Calculated properties

## hexagonal InN (P6_3mc), Sn substituting for N at an IDB*-type inversion domain boundary on (10-10), q = -1
DFT-r2SCAN results
net atomic charge of Sn from Bader analysis, site nearest the fault plane: -0.63 e
nearest-neighbour distance of Sn at the site closest to the fault plane: 2.577 Å
Bader charge of Sn far from the fault: -0.57 e
shortest bond length of Sn in the bulk-like region away from the fault: 2.587 Å

## SiO2(101) surface in the α-cristobalite phase with a silanol number of 4.9 OH/nm² (single silanols), etch step (*O)3SiBr + HCl(g) → (*O)3SiCl + HBr(g) (HCl replacing Br), A_cell = 1.63 nm²
transition-state theory on HSE06-D3(BJ)//r2SCAN+rVV10 with a CCSD(T) cluster correction results
remark: r2SCAN+rVV10 missed its lab check on barriers
log10 reaction rate (s⁻¹ per free site, from gas, 1 Torr, 25 °C): -29.5
log10 reaction rate (s⁻¹ per free site, from gas, 1 Torr, 250 °C): -15.8
log10 reaction rate (s⁻¹ per free site, from gas, 1 Torr, 600 °C): -8.4
base-10 logarithm of the first-order rate constant in s⁻¹ for reaction of the adsorbed reactant at 25 °C: -26.6
base-10 logarithm of the first-order rate constant in s⁻¹ for reaction of the adsorbed reactant at 250 °C: -9.8
base-10 logarithm of the first-order rate constant in s⁻¹ for reaction of the adsorbed reactant at 600 °C: -0.9

## the reaction RuOF4* + AlH2* → RuOF3* + AlH2F* on Ru(0001)
rev-vdW-DF2 results
remark: further bonds break past the saddle
length of the breaking Ru-F bond in the transition state: 2.03 Å
F–Al distance in the transition state, forming bond: 2.52 Å
ν‡ (magnitude of the imaginary frequency, fixed slab): 119 cm^-1
total net Bader charge of the adsorbed species in the TS geometry: -1.00 e

## Rh (Fm-3m), (775) surface, unreconstructed, vicinal to (111)
LDA on rescaled PBEsol geometries results
remark: not checked against measurements
workfunction: 5.4 eV
expt.: Rh (fcc, Fm-3m): work function 4.8 eV (photoelectric)

## SiH3 on an initially clean (110) surface of RuAl, coverage 1.00 per nm², reacted: split into SiH (on Ru) and 2 × H (on Ru), 2 Si-H bonds opened
RPBE results
remark: the same calculation in r2SCAN+rVV10 missed its lab check; other products may be lower
energy change on reactive adsorption of the gas-phase molecule (negative if exothermic): -3.98 eV

## hydrolysis of the Si–O bond in Si(OH)3-OAl(OH)2(H2O) (aluminum silicate cluster model) by water in aqueous solution, associative mechanism, in pure water, 3 extra water molecules treated explicitly
B3LYP-D4/C-PCM results
remark: this method missed its lab check; the metal has fewer neighbors than in many solids, so may react far more easily than its film; the metal may hold too few waters; forms with a further bridge, which can be much lower, were left out
rise in G at 25 °C evaluated between the same two points as the ωB97M-V barrier: 100.7 kJ mol⁻¹

## orthorhombic YPd2Ge (Pnma), r2SCAN-relaxed structure, c < b < a
HSE06 + Boltzmann transport with a constant relaxation time results
remark: the same calculation in r2SCAN missed its lab check on Hall coefficients for a constant mean free path; so anisotropic that a polycrystal's value can lie far from the mean
ordinary Hall coefficient R_0 at 295 K in a weak field parallel to a (negative for electron-like carriers): -14.3 ×10⁻¹⁰ m³/C
ordinary R_H at 295 K (H ∥ b, low-field limit, negative if electron-like): 2.68 ×10⁻¹⁰ m³/C
ordinary weak-field Hall coefficient at 295 K with the field along the c axis (negative for electron-like carriers): -9.80 ×10⁻¹⁰ m³/C
ordinary Hall coefficient R_0 in the weak-field limit at 295 K, averaged over directions (negative for electron-like carriers): -7.13 ×10⁻¹⁰ m³/C

## amorphous Si3N4 with 4.3×10¹⁴ cm⁻² NH2 and 4.3×10¹⁴ cm⁻² NH, tetrakis(dimethylamido)hafnium adsorbed on a full inhibitor layer of butanoic acid (bound by nPrCOOH + NH2* → C4H7O2* + NH3; 4.3 per nm²), in-plane cell area 1.16 nm²
transition-state theory on HSE06-D3(BJ)//r2SCAN+rVV10 results
remark: not checked against measurements; one patch of a glass that a learned potential made; the slab has a lower form; with estimated vibrations
log10[k_des,mol (s⁻¹)] at 150 °C: 11.2
log10[k_des,mol (s⁻¹)] at 250 °C: 12.7

## SiH4 adsorbed on Co(0001), with a full layer of H in fcc hollows, coverage 1.19 per nm², intact
vdW-DF2 results
remark: not checked against measurements
adsorption energy, defined as E(adsorbate/surface) − E(surface) − E(free adsorbate): -0.19 eV

## gaseous Fe(iPr-amd), name: (N,N'-diisopropylacetamidinato)iron
ωB97M-V without VV10//ωB97X-D3(BJ) results
remark: not checked against measurements; a ground state's spin is unsure
static electronic polarizability (α_xx + α_yy + α_zz)/3: 24.3 Å³

## amorphous In-Ga-Zn-O (In:Ga:Zn = 1:1:2), O atom (bonded to 1 In and 3 Zn; 3.20 Å from the defect) at interstitial H (charge -1; as a hydroxyl; nearest metals Zn at 2.3 Å, Zn at 2.3 Å, Ga at 2.5 Å, Ga at 2.8 Å and In at 3.0 Å)
DFT-r2SCAN results
remark: such values missed their lab check; a learned potential made the glass; metals trap two of the electrons, and in HSE06 such forms are almost never as stable as charge +1
¹⁷O QCC (C_Q): -1.67 MHz
quadrupole asymmetry parameter η: 0.81

## activated complex in the gas-phase protolytic reaction between MoCl5 and H2O2 that yields Mo(OOH)Cl4 and HCl, on the S = 1/2 spin surface
ωB97X-D3(BJ) results
distance between the Mo and Cl atoms of the bond being broken: 2.62 Å
Mayer bond order for the Mo-Cl bond being cleaved: 0.57
distance between the H and O atoms of the bond being broken: 1.36 Å
Mayer bond order for the H-O bond being cleaved: 0.26
distance between the Mo and O atoms of the bond being made: 2.00 Å
MBO(Mo···O) for the bond being formed: 0.80

## an isolated pair of neutral Sr and Sb atoms, lowest electronic state found, relative to the separate atoms
scalar-relativistic CCSD(T) results
remark: not checked against measurements
energy relative to the separated atoms at R = 0.4 Å: 5392.7 eV
energy relative to the separated atoms at R = 0.45 Å: 3829.1 eV
energy relative to the separated atoms at R = 0.5 Å: 2816.5 eV
energy relative to the separated atoms at R = 0.6 Å: 1635.3 eV
energy relative to the separated atoms at R = 0.7 Å: 985.3 eV
energy relative to the separated atoms at R = 0.8 Å: 595.7 eV

## a-InGaZnO4 at a low density of 5.24 g/cm³, O atom (neighbours Ga at 1.86 Å (which has 4 O), Ga at 1.86 Å (4 O), Ga at 1.88 Å (4 O)), non-defective cell, melt-quench realization 7
HSE06 ΔSCF on r2SCAN geometries results
remark: not checked against measurements; a learned potential made the glass
ΔE_B(O 1s) with respect to the pristine-film O average: 0.84 eV

## Σ57 (227)[1-10] symmetric tilt grain boundary in CsCl-type NiAl
DFT-PBEsol results
remark: not checked against measurements
interfacial energy of the grain boundary: 1.168 J/m2

## an isolated pair of neutral Ti and Re atoms, lowest electronic state found, head-on collision, by centre-of-mass energy
scalar-relativistic MP2 results
remark: not checked against measurements; lacks spin-orbit coupling, which matters here
closest-approach distance at 100 eV: 1.036 Å

## Pca2_1 Hf0.5Zr0.5O2 (001) slab in vacuum (6 cation layers), polar axis c, Hf and Zr in alternate planes, at -3% biaxial strain, with 1 × (OH⁻ added on the positive face and H⁺ added on the negative face) per 25 Å² cell
HSE06 on r2SCAN+rVV10 geometries results
remark: not checked against measurements; sensitive to the arrangement of H
E_vac(P+ face) − E_vac(P− face): -0.59 eV

## cubic Au3Cd (Pm-3m), r2SCAN-relaxed structure
DFT-r2SCAN results
average Fermi velocity: 13.7 ×10⁵ m/s

## Al(C2H5)2 on Al/Rh-terminated RhAl(110)
rev-vdW-DF2 results
total net Bader charge summed over the adsorbate atoms: 0.80 e
ΔWF on adsorption, 1.01 nm² per adsorbate: -0.63 eV
highest unscaled harmonic adsorbate frequency ω_max: 2986 cm^-1

## gas-phase dissociative electron attachment e⁻ + Ir(allyl)(CO)2 → Ir(CO)2 + allyl⁻
r2SCAN-D4//ωB97X-D3(BJ) results
remark: not checked against measurements
thermochemical reaction threshold ΔE(0 K): 3.07 eV

## C (Fd-3m), Al on C's site next to B on C's site, charge 0, C3v symmetry, local vibrational mode: the only one, 2-fold degenerate
DFT-r2SCAN results
¹¹B→¹⁰B isotope shift of the harmonic frequency for the defect's B atom: 21.0 cm^-1

## Mo(110)-(2×1) with 0.5 ML of O in threefold hollow sites, surface Mo atom (bonded to 2 O and 10 Mo, and to N of the adsorbate; 1.0 Å below the adsorbate-free surface's top heavy atom) beside the adsorbed product of the step Ti(NMe2)4 → Ti(NMe2)3* + NMe2*, adsorbed at a surface density of 0.89 × 10¹⁴ per cm²
PBEsol ΔSCF on r2SCAN+rVV10 geometries results
remark: its lab check passed, but had no case like this; the product may have lower forms
Mo 3d5/2 XPS peak position on a Fermi-referenced binding-energy scale calibrated with one measured line: 228.35 eV
Mo 3d5/2 binding energy shift relative to the substrate peak: 0.45 eV

## gaseous NiF(acac), name: (acetylacetonato)fluoronickel
ωB97M-V//ωB97X-D3(BJ) results
remark: spin-contaminated
contribution of carbon 2p atomic orbitals to the molecular orbital that loses an electron on vertical ionization: 60 %
contribution of oxygen 2p atomic orbitals to the molecular orbital that loses an electron on vertical ionization: 33 %
root-mean-square (RMS) radius of the orbital from which the electron is removed in vertical ionization: 1.7 Å

## H-free amorphous silicon oxycarbide with 9 at.% C (Si42C10O64 model), one HCl molecule, transition state, bottleneck of one cell, ring atoms: 10 Si, 1 C and 9 O, center to nearest atom of unperturbed glass: 2.32 Å, shortest contact: 1.65 Å for H–O
r2SCAN+rVV10 results
remark: the glass is a bond-switching model; for the intact gas, which may also react with the glass; the top is approximate, as no saddle converged
highest harmonic eigenfrequency of the guest with the glass immobilised: 2370 cm^-1
guest harm. vib. freq. (2nd highest, glass fixed): 900 cm^-1
3rd highest harmonic frequency of the guest (host atoms fixed): 580 cm^-1
guest harm. vib. freq. (4th highest, glass fixed): 280 cm^-1
guest harm. vib. freq. (5th highest, glass fixed): 210 cm^-1

## bare Cu(100), N atom (bonded to 2 C, and to Cu of the surface) of intact adsorbed pyridine, coverage 0.99 per nm²
PBEsol ΔSCF on r2SCAN+rVV10 geometries results
remark: its lab check passed, but had no case like this
N 1s XPS peak position on a Fermi-referenced binding-energy scale calibrated with one measured line: 398.15 eV

## SiCl3CH3 adsorbed on the (111) facet of NiSi2 with Si as the terminating layer
optB88-vdW//rev-vdW-DF2 results
remark: the same calculation in rev-vdW-DF2 missed its lab check on binding energies
harmonic Gibbs free energy of adsorption at 10 Pa and 200 °C: 0.68 eV
harmonic Gibbs free energy of adsorption at 10 Pa and 300 °C: 0.92 eV
harmonic Gibbs free energy of adsorption at 10 Pa and 400 °C: 1.16 eV

## bare W(110), reaction Hf(NMe2)4 → C8H23HfN4* + H* (by C-H scission; Hf(NMe2)4 = tetrakis(dimethylamido)hafnium) at a full inhibitor layer of benzaldehyde (bound by benzaldehyde → C7H5O* + ½ H2; 2.0 per nm²), 1.48 nm² cell, gas at 10 Pa
transition-state theory on rev-vdW-DF2//r2SCAN+rVV10 results
remark: not checked against measurements; with estimated vibrations
Arrhenius activation energy for reaction from the adsorbed state (250 °C): 0.53 eV
log10 k_fwd (k_fwd in s⁻¹, adsorbed reactant) at 250 °C: 8.0
log10 of the back-reaction rate constant in s⁻¹ at 250 °C: 3.7
log10 of the reaction probability per impingement at T = 250 °C: -8.4

## gas-phase conversion of B(CH3)3 to BCl(CH3)2 via protonolysis by HCl with release of CH4
PW6B95-D3(BJ)//ωB97X-D3(BJ) results
remark: the same calculation in ωB97M-V missed its lab check on activation energies
ΔH‡(298 K) relative to separated reactants on the singlet surface: 71.1 kJ mol⁻¹

## solution-phase reaction H2O + In(OH)2(OInF2(H2O))(H2O) → InF2(OH)(H2O) + In(OH)3(H2O) (H2O solvent), undissociated solutes at 1 mol L⁻¹ in pure water, no explicit solvent molecules
r2SCAN-D4/SMD//B3LYP-D4 results
remark: checked against only a few measurements
Gibbs free energy of reaction at 25 °C: 43.6 kJ mol⁻¹

## a free-standing (0001) film of 6 cation layers cut from α (corundum, R-3c) Ga2O3, indexed on a 5.0 × 5.0 × 13.4 Å cell, with 2 H2O taken up on each face per 22 Å² cell
PBEsol on r2SCAN+rVV10 geometries results
remark: not checked against measurements; some molecules are loosely bound and turn easily; sensitive to the arrangement of H
abs(E_vac(top face) − E_vac(bottom face)): 0.00 eV

## amorphous In-Ga-Zn oxide (In:Ga:Zn = 5:1:3), In atom (with a share of the trapped electrons; neighbours O at 2.12, 2.23, 2.25, 2.25 and 2.29 Å; nearest metal Zn at 3.07 Å; 2.61 Å from the defect) at interstitial H (charge -1; as a hydroxyl; nearest metals In at 2.5 Å, In at 2.6 Å, In at 2.6 Å, In at 2.7 Å and Zn at 3.4 Å)
LAK on r2SCAN geometries results
remark: such values missed their lab check, which had only other elements; a learned potential made the glass; it may ionize in a larger cell; metals trap two of the electrons, and in HSE06 such forms are almost never as stable as charge +1; includes a lasting rearrangement of the glass; the sign means little, as η is near 1
¹¹⁵In NQCC (C_Q): 125 MHz
quadrupole asymmetry parameter η: 0.88

## MgAl2O4 spinel, B on the O site
r2SCAN with HSE06 band edges results
remark: an unsure finite-size correction
zero-phonon line energy E_ZPL for capture of a hole by the defect with charge +2: 3.76 eV
relaxation energy for hole capture in charge state +2: 1.53 eV
mean phonon energy ħω for hole capture at q = +2: 86 meV
lower-bound Huang-Rhys factor for capture of a hole by the defect with charge +2: 17.8
classical NMP hole-capture barrier (initial charge state +2): 0.81 eV
PL FWHM (300 K, hole capture, initial charge +2): 0.88 eV